Formula, Symmetry, System, Functional, Remark, Result
"Ce-doped t-ZrO₂ (P42/nmc, 9.38% Ce on cation sites)", -, "fully relaxed, single Zr₂₉Ce₃O₆₄ SQS", LDA, not checked against measurements, calculated band gap (counting any defect levels) 2.44 eV
"conversion of one MoCl₄(g) with 4 SiH(CH₃)₃(g) to Mo(s), releasing 4 SiCl(CH₃)₃(g) and 2 H₂(g)", -, -, ωB97M-V with measured sublimation enthalpies, this method missed its lab check, reaction enthalpy at 298 K -4.82 eV
layered hexagonal (held flat) Al0.67Sc0.33N with Y on 8.33% of the cation sites, -, "clamped to the wurtzite phase's (0001) plane at +3% biaxial strain, one quasi-random Al28Sc16Y4N48 cell", LDA, not checked against measurements, energy relative to the wurtzite film 40.2 meV per formula unit
formation of CH₃CHOH* and H* from CH₃CH₂OH* on the Ru(0001) slab with EtCp preadsorbed at a surface density of 1.9 nm⁻², -, 1.59 nm² surface supercell, harmonic transition-state theory on r2SCAN+rVV10//rev-vdW-DF2, the same calculation in rev-vdW-DF2 missed its lab check on clean surfaces' barriers, "log10 of the forward rate constant in s⁻¹ (200 °C) 3.6; log10 of the forward rate constant in s⁻¹ (300 °C) 5.2; log10 of the forward rate constant in s⁻¹ (400 °C) 6.3; log10 of the backward rate constant in s⁻¹ (300 °C, per site at unit coverages) 2.4; log10 of the reaction probability per collision from the gas (300 °C, if the layer doesn't block it) -4.6"
YPdIn, P-62m, r2SCAN structure, HSE06 + Boltzmann transport with a constant mean free path, the same calculation in r2SCAN missed its lab check; may not be converged; so anisotropic that a polycrystal's value can lie far from the mean, ordinary weak-field Hall coefficient at 295 K (negative if electron-like) (field along a) 0.069 ×10⁻¹⁰ m³/C; ordinary weak-field Hall coefficient at 295 K (negative if electron-like) (field along c) 8.32 ×10⁻¹⁰ m³/C; ordinary weak-field Hall coefficient at 295 K (negative if electron-like) (averaged over directions) 2.82 ×10⁻¹⁰ m³/C
gas-phase ion-pair formation e⁻ + BH(OiPr) → B(OiPr)⁺ + H⁻ + e⁻, -, -, PBE0-D3(BJ)//ωB97X-D3(BJ), not checked against measurements, thermochemical threshold energy at 0 K 10.31 eV
"V_O with H and F added, near the amorphous Al₂O₃/amorphous InGaZnO₄ interface", -, "d_int = 6.4 Å (in a-InGaZnO₄, from interface #1)", r²SCAN, one site in one model; this method missed its lab check, O-H bond length (charge state +2) 0.973 Å; harmonic O-H stretch wavenumber (charge state +2) 3578 cm-1; anharmonic O-H stretch wavenumber (charge state +2) 3360 cm-1; harmonic O-D stretch wavenumber (charge state +2) 2605 cm-1; anharmonic O-D stretch wavenumber (charge state +2) 2489 cm-1
"polar orthorhombic (Pca21) Hf0.5Zr0.5O2 with Y on 6.25% of the cation sites, Ga on 6.25% of the cation sites and compensating vacancies on 3.12% of the O sites", -, "stress-free, one quasi-random Hf14Zr14Y2Ga2O62 cell, lowest unconstrained path found for polarization reversal in 32 formula units", r²SCAN, not checked against measurements, switching barrier 40.1 meV per formula unit
a-SiO₂ slab with 4.1 surface OH per nm², -, "reaction O-[C4H12NSi]* + HfCp(OMe)3 → O-Hf(C5H5)(OMe)2* + [C4H12NSi]OMe (HfCp(OMe)3 = (cyclopentadienyl)trimethoxohafnium) at a full inhibitor layer of bis(dimethylamino)dimethylsilane (bound by SiMe2(NMe2)2 + H* → SiC4H12N* + C2H7N; 2.1 per nm²), less one molecule per cell,, in-plane cell area 1.45 nm², pressure of the gas 10 Pa", transition-state theory on r2SCAN+rVV10, "not checked against measurements; from a constrained structure, not a true saddle; one patch of a glass that a learned potential made; the reference layer relaxed to a lower form; the slab has a lower form; with estimated vibrations", log10 of the prefactor of the reaction from the adsorbed state in s⁻¹ (250 °C) 9.1; log10 of the rate constant of the reaction from the adsorbed state in s⁻¹ (250 °C) -5.0
InGaZnO₄ quenched into the amorphous state at 270 K ps⁻¹, -, "Ga atom (bonded to 4 O; 3.01 Å from the defect) at an O vacancy (charge 0; the missing O was bonded to 1 In and 2 Ga; nearest metals Ga at 1.7 Å, In at 2.0 Å, Ga at 2.1 Å, Ga at 3.0 Å and Zn at 3.3 Å)", LAK on r2SCAN geometries, "such values missed their lab check; a learned potential made the glass; the sign means little, as η is near 1", quadrupole coupling C_Q of ⁷¹Ga 20.2 MHz
clean TiN (100) facet, -, "reaction ethanedithiol → C2H5S2* + H* (by S-H scission, on the surface's metal atoms; ethanedithiol = 1,2-ethanedithiol), 1.16 nm² surface unit cell", optB88-vdW//r2SCAN+rVV10, r2SCAN+rVV10 missed its lab check on barriers; a structure isn't fully relaxed; its electronic state is in doubt, activation barrier (from the adsorbed state) 0.61 eV
baddeleyite-type HfO₂, -, "Ru interstitial defect, total magnetic moment 2 μB for q = +4 and 1 μB for q = +3", r²SCAN, an unsure charge correction; this method missed its lab check, transition level above valence band (+4/+3) 0.41 eV; transition level below conduction band (+4/+3) 4.18 eV
surface reaction Al(CH₃)₂_ads → Al(CH₃)_ads + CH₃_ads at the Al/Ni-terminated (110) surface of NiAl, -, -, rev-vdW-DF2, -, Al-C distance in the transition state (breaking bond) 3.01 Å; magnitude of the transition state's imaginary frequency (rigid slab) 72 cm-1; net Bader charge on the adsorbate in the transition state 0.22 e; zero-point correction to the forward barrier -0.01 eV
the gas-phase ion-pair formation e⁻ + ZrCl(OH) → ZrCl⁺ + OH⁻ + e⁻, -, -, PBE0-D3(BJ)//ωB97X-D3(BJ), not checked against measurements; a ground state's spin is unsure, thermochemical threshold energy at 0 K 10.55 eV
cleavage of the Ge–Ge bond in GeF₃-GeH₃ (Ge cluster model) by F⁻ in aqueous solution, -, "microsolvated by 3 extra waters, 1 mol/L etchant, associative route", ωB97M-V/SMD//B3LYP-D4, this method missed its lab check; ωB97M-V's barriers for Ge and SiGe are far above those from measured etch rates, gas-phase electronic part of the Gibbs energy barrier at 25 °C 197.6 kJ/mol; continuum solvation part of the Gibbs energy barrier at 25 °C -47.2 kJ/mol; zero-point part of the Gibbs energy barrier at 25 °C -8.4 kJ/mol; thermal enthalpy part of the Gibbs energy barrier at 25 °C -5.1 kJ/mol; entropic (-TΔS) part of the Gibbs energy barrier at 25 °C 8.2 kJ/mol
an extra N atom in amorphous Ti37Al27C36, -, "in one cell, at the highest saddle of the easiest endless path, with nearby atoms Al 1.81, Al 1.89, Ti 1.89 Å away", r²SCAN, a learned potential made the glass, imaginary vibrational frequency of N in the fixed host (lowest of three modes) 130 cm⁻¹; vibrational frequency of N in the fixed host (middle of three modes) 467 cm⁻¹; vibrational frequency of N in the fixed host (highest of three modes) 758 cm⁻¹
amorphous In-Ga-Zn-O (In:Ga:Zn = 3:1:2), -, "Ga atom (bonded to 5 O; 3.80 Å from the defect) at an O vacancy (charge 0; the missing O was bonded to 1 In, 1 Ga and 2 Zn; nearest metals In at 1.4 Å, Zn at 1.8 Å, Zn at 2.6 Å, Ga at 3.0 Å and Ga at 3.6 Å)", HSE06 on r2SCAN geometries, such values missed their lab check; a learned potential made the glass, quadrupole coupling C_Q of ⁷¹Ga 13.7 MHz
Mo(NH₃)F₆ on Mo/N-terminated β-Mo₂N(001), -, -, rev-vdW-DF2, this method missed its lab check, "formation energy (against Mo(s), HF(g), NH3(g) and H2(g)) -6.50 eV"
RhH(PF3)2 adsorbed on Si-terminated MnP-type RhSi(011) (axes b < a < c), -, -, rev-vdW-DF2, -, net Bader charge on the adsorbate -0.80 e; work function change on adsorption (one adsorbate per 1.58 nm²) 0.33 eV; highest harmonic wavenumber of the adsorbate 1424 cm-1
interstitial O atom in the vicinity of the a-SiO₂/a-InGaZnO₄ interface, -, "host a-InGaZnO₄, depth from interface 2: 1.1 Å, bonded neighbors: 3 In at q = +2, 1 Ga and 2 Zn at q = -2", HSE06, one site in one model; shallow levels aren't counted; the defect moves or rebonds away from this site, stable charge with the Fermi level at the VBM of amorphous InGaZnO4 2 e; stable charge with the Fermi level at the CBM of amorphous InGaZnO4 -2 e
gaseous SiCl3(OCH2CF3)⁺, -, "doublet, cation of: trichloro(2,2,2-trifluoroethoxy)silane", ωB97X-D3(BJ), -, shortest Si-Cl distance (center to ligand) 1.984 Å; longest Si-Cl distance (center to ligand) 1.998 Å; Si-O distance 1.748 Å; smallest Cl-Si-Cl angle 113 degrees; largest Cl-Si-Cl angle 115 degrees; smallest Cl-Si-O angle 103 degrees
BHCl on Cu(111), -, -, rev-vdW-DF2, -, shortest bond from adsorbate B to surface Cu 2.06 Å; shortest bond from adsorbate H to surface Cu 1.72 Å; B-H bond length within the adsorbate 1.28 Å; B-Cl bond length within the adsorbate 1.77 Å
Ni3Sn-type MoRh₃, -, -, LAK, not checked against measurements, Fermi surface area summed over both spins 34.1 Å⁻²; mean Fermi velocity 4.37 ×10⁵ m/s; density of states at the Fermi level 0.843 states/(eV atom)
SiCl₃N(CH₃)₂(ads) → SiCl₂N(CH₃)₂(ads) + Cl(ads) on hexagonal MoSi₂(10-11) (Si termination), -, -, r2SCAN+rVV10//rev-vdW-DF2, not checked against measurements, reaction energy (each species adsorbed separately) -1.31 eV
"NH₂/NH-terminated amorphous Si₃N₄ (4.3 NH₂/nm², 4.3 NH/nm²)", -, "inhibitor layer of benzoic acid (bound by PhCOOH + NH2* → C7H5O2* + NH3), A = 1.16 nm², θ = 0.9 molecules nm⁻²", r2SCAN+rVV10, one patch of a glass that a learned potential made; the slab has a lower form, mean length of the O-Si bonds to the surface 1.71 Å; mean Bader charge of a molecule's largest adsorbed fragment -0.88 e; change in the cell's dipole moment from the uninhibited surface (positive if its positive end points outward) 0.03 e Å
Al₃Sc, "Pm-3m, No. 221", "Ga substituting for Sc at the (111) antiphase boundary, R = 1/2[1-10]", RPBE on rescaled r2SCAN geometries (VASP), not checked against measurements; the reference site may not be converged, "segregation energy (on the site nearest the fault plane, negative if bound) -0.621 eV"
gas-phase dissociation ZrMe2⁺ → ZrMe⁺ + CH3, -, -, ωB97M-V//ωB97X-D3(BJ), not checked against measurements, dissociation energy at 0 K 3.01 eV
a free-standing (110) film of 6 cation layers cut from tetragonal (P42/nmc) ZrO2, -, "indexed on a 3.6 × 3.6 × 5.2 Å cell, with 1 H2O taken up on each face per 26 Å² cell", HSE06 on r2SCAN+rVV10 geometries, not checked against measurements; it may have no barrier to the lower form; only metastable, energy relative to the bulk monoclinic (P21/c) phase and free H2O at 0 K 310.1 meV per cation
OSG (SiCOH) with two methyl groups per three Si atoms (modeled as Si₂₇C₁₈O₄₅H₅₄), -, "reaction Si-CH3 + HF → Si-F + CH4 of one molecule with one Si-CH3 bond, one reaction site chosen for a low transition state (1.83 Å bond, attacked Si with 3 O and 1 C nearest neighbors, leaving C with 3 H and 1 Si at 109°, 110° and 113° to the bond), evaluated in the pre-reaction complex", r2SCAN+rVV10, the glass is a bond-switching model, Bader charge of the attacked Si 3.15 e; Bader charge of the leaving C -0.73 e; Bader charge of the molecule's F -0.81 e; Bader charge of the transferred H 0.76 e
"H/Ge(001)-(2×1), H-covered everywhere but the reaction site", -, "reaction B(CH3)3(g) → B(CH3)2* + CH3* (dissociative adsorption) at the two atoms of one dimer (bare Ge and bare Ge), surface cell area 2.56 nm²", r2SCAN+rVV10, -, zero-point correction to the activation barrier (from the adsorbed state) 0.03 eV; zero-point correction to the transition-state energy (relative to the separated reactants) 0.05 eV; zero-point correction to the adsorption energy before reaction 0.02 eV; zero-point correction to the reaction energy (from the separated reactants to the product) 0.03 eV
hydrogenated amorphous carbon with 36 atomic percent hydrogen (simulated as C₉₆H₅₄), -, one Xe atom, rev-vdW-DF2 on r2SCAN+rVV10 geometries, "not checked against measurements; the glass is a bond-switching model; in some cells the gas is partly an ion, which semilocal DFT favours", "barrier to permeation (highest point of the easiest path through the glass, relative to the free gas, median over 5 cells) 4.16 eV; barrier to diffusion (highest point of the easiest path through the glass, relative to the lowest site, median over 5 cells) 3.81 eV"
a-TiO₂, -, one He atom, transition-state theory on PBE0-D3(BJ) on r2SCAN+rVV10 geometries, "not checked against measurements; a learned potential made the glass; uncertain by an order of magnitude or more; a real film may be far more permeable; in some cells what the saddle joins is unconfirmed, or the barrier is only a lower bound for its path", "log10 of the permeability in mol/(m s Pa) (dilute gas, 25 °C, median over 5 cells) -35.8; log10 of the permeability in mol/(m s Pa) (dilute gas, 200 °C, median over 5 cells) -27.5; log10 of the permeability in mol/(m s Pa) (dilute gas, 400 °C, median over 5 cells) -23.3"